First-principles data

[DFT-PBEsol] Sr2LaFeO6 in Fm-3m, #225 (remark: not the ground state): average electron effective mass = 0.92 m_e
[DFT-r2SCAN] Al4PAsSb2 in I-42m, #121: average electron effective mass = 0.22 m_e
[LAK] CsLiCdSe2 in I-4m2, #119: average electron effective mass = 0.24 m_e
[rVV10] RhClBr2 in C2/m, #12: average electron effective mass = 1.08 m_e